{"compound": "CdMgO3Zn", "space_group": "P3m1", "system": "+1% biaxial strain in the (11-20) plane", "method": "PBE+D3(BJ)", "CBM effective mass [m_0]": 0.20}